Simulation summary

| Crystal | Space group | Case | Theory | Remark | Result | expt. |
|---|---|---|---|---|---|---|
| GdRhGa | P-62m, hexagonal | - | MACE-MPA-0 (machine-learned potential) | - | c44 47.96 GPa; Poisson's ratio (Hill) 0.342; speed of sound (longitudinal, polycrystalline) 3.794 km/s; transverse elastic wave velocity in the polycrystal 1.858 km/s; Debye temperature from elastic wave velocities 230.4 K | - |
| Li8Pb | I4/mmm, tetragonal | - | HSE06 hybrid DFT | doubtful: it includes the strain energy of another functional's geometry | formation energy per atom -0.16 eV per atom | - |
| Zr8In4Cd3Ga | I4/mmm, tetragonal | - | DFT (PBEsol) | - | formation energy per atom -0.33 eV per atom | - |
| MgMo5Se8 | F-43m, cubic | - | HSE06 hybrid DFT | - | formation energy per atom -0.37 eV per atom | - |
| Ag2GeS3 | Cc, monoclinic | +1.5% biaxial strain in the (001) plane | DFT (PBEsol) | doubtful: the gap is so narrow that the bands may be inverted | hole effective mass (harmonic mean over directions) 0.201 m₀ | - |
| L21 MnCo2Ge | - | -1% biaxial strain in the (111) plane | DFT-LDA | - | magnetic moment per atom 1.25 μB per atom | unstrained MnCo2Ge (Fm-3m): saturation moment per atom 1.27 μB (magnetisation measurement) |
| Co4Ga3Ge | R-3m, rhombohedral | on the lattice of Co4Ga3Sn | MACE-MPA-0 (machine-learned potential) | - | bulk elastic modulus 108 GPa | - |
| tetrapalladium sulfide (Pd4S) | P-421c, tetragonal | - | DFT (PBEsol) | - | density of states within about 0.4 eV of the Fermi energy 0.593 states/eV per atom | - |